A vacancy of Si next to interstitial H in diamond cubic Si [Fd-3m] (charge -1, C3v symmetry, local vibrational mode: the highest of 2, mainly a stretch of Si-H) was studied in PBEsol at r²SCAN's lattice (remark: the ground state's spin is unsure), where its harmonic wavenumber for a supercell of 64 lattice sites with single-k-point sampling equals 1930 cm-1.

The Oᵢ-Oᵢ associate in 4H-CSi [P6₃mc, No. 186] (4H polytype, charge -2, Cs symmetry, local vibrational mode: the only one found about its light atoms, an asymmetric C-O-Si stretch) was studied in RPBE at r²SCAN's lattice, where its wave number within the harmonic approximation equals 1117 cm-1.

C on O's site next to Sc on Hf's site in monoclinic HfO2 [P21/c] (charge +3, at a 3-fold site of O, C1 symmetry, local vibrational mode: the 3rd highest of 3) was studied in PBEsol at r²SCAN's lattice (remark: its lab check passed, but had no case like this; may lie within the host's longitudinal optical band), where its wave number within the harmonic approximation equals 803 cm-1.

Within rev-vdW-DF2, the band of the symmetric N-H stretch of weakly hydrogen-bonded NH2 bonded to Al (2 modes per cell) at the reacting site before the step N-H* + SiMe3(NMe2) → N-SiMe3* + HNMe2 on AlN(101̄0) fully covered with Al–NH₂ and N–H groups (one adsorbate per top-layer Al or N) (computational cell 0.9 nm² in area) is found to have an ω_harm (intensity-weighted mean) of 3332 cm-1.

Within r²SCAN+rVV10, the band of the C-C stretch of CH bonded to two C and Hf (mixed with the skeletal bend at Hf bonded to five C, two N and O; the lower in wavenumber of 2 such; one mode per cell) at the reacting site before the step O-H* + O-Hf(C5H5)(NMe2)2* → (O)2Hf(C5H5)(NMe2)* + HNMe2 (earlier: HfCp(NMe2)3 binds at O-H and loses NMe2 as HNMe2) on amorphous SiO₂ with a surface OH density of 4.1 nm⁻² (computational cell 1.5 nm² in area) (remark: such values missed their lab check in r2SCAN+rVV10; one small patch, and a learned potential made the glass) is found to have a wave number (harmonic) of 1147 cm-1 and a harmonic frequency of the deuterated isotopologue (D replacing H) of 1088 cm-1.

The band of the Hf-O stretch of O bonded to two Al and Hf (mixed with the skeletal bend at Al bonded to six O; Al-O stretch of O bonded to two Al and Hf; one mode per cell) at the reacting site after the step O-HfCl3* + H2O → O-HfCl2(OH)* + HCl (earlier: HfCl4 binds at O-H and loses Cl as HCl) on α-Al₂O₃(0001) (hydroxylated, bridging OH: 15.3 nm⁻²) (computational cell 1.4 nm² in area) was studied in r²SCAN+rVV10 (remark: such values missed their lab check in r2SCAN+rVV10; the product may have lower forms), where its wave number (harmonic) equals 772 cm-1 and its harmonic frequency of the deuterated isotopologue (D replacing H) equals 767 cm-1.

The band of the umbrella of GeH3 bonded to Ge (one mode per cell) at the reacting site before the step GeH3* → GeH* + H2(g) (at two bonded surface atoms (Ge-GeH3 and Ge-H)) on otherwise H-covered Ge(110) (1.4 nm² cell) was studied in DFT-PBEsol, where its wave number (harmonic) equals 731 cm-1.

Cᵢ in beta-N₄Si₃ [P6₃/m, No. 176] (charge +3, Cs symmetry, local vibrational mode: the 3rd highest of 3, in a phonon gap) was studied in RPBE at r²SCAN's lattice (remark: its lab check passed, but had no case like this; may lie within the host's longitudinal optical band), where its wave number within the harmonic approximation equals 748 cm-1.

Within ωB97X-D3(BJ), gaseous AsH2Br (name: bromoarsine) is found to have a harmonic frequency 1 of 6 (lowest to highest) of 313 cm-1, a harmonic frequency 2 of 6 (lowest to highest) of 738 cm-1, a harmonic frequency 3 of 6 (lowest to highest) of 754 cm-1, a harmonic frequency 4 of 6 (lowest to highest) of 1022 cm-1, a harmonic frequency 5 of 6 (lowest to highest) of 2254 cm-1 and a harmonic frequency 6 of 6 (lowest to highest) of 2262 cm-1.

The band of the in-plane vibration of H bonded to three Mo (the lower in wavenumber of 2 such; one mode per cell) at the reacting site before the step F* + H* → HF (earlier: HF dissociates at a bond to H) on clean Mo(110) (computational cell 1.1 nm² in area) was studied in r²SCAN+rVV10 (remark: such values missed their lab check in r2SCAN+rVV10), where its wave number (harmonic) equals 794 cm-1 and its harmonic frequency of the deuterated isotopologue (D replacing H) equals 562 cm-1.

Within PBEsol at r²SCAN's lattice, the Vac_In-N_O associate in GaInO₄Zn [P2/m, No. 10] (Ga and Zn ordered in rows, charge +2, C1 symmetry, local vibrational mode: the 2nd highest of 3, an asymmetric O-N-O stretch) (remark: its lab check passed, but had no case like this) is found to have a wave number within the harmonic approximation of 1188 cm-1.

The band of the skeletal bend at Zr bonded to Cl and six O (mixed with the Hf-O stretch of O bonded to Hf and two Zr; bend of OH bonded to Hf and Zr; one mode per cell) at the reacting site after the step O-H* + HfCl4 → O-HfCl3* + HCl on hydroxylated m-ZrO₂(1̄11) (4.5 μ-OH per nm²) (computational cell 1.3 nm² in area) was studied in r²SCAN+rVV10 (remark: such values missed their lab check in r2SCAN+rVV10; the product may have lower forms), where its wave number (harmonic) equals 652 cm-1 and its harmonic frequency of the deuterated isotopologue (D replacing H) equals 660 cm-1.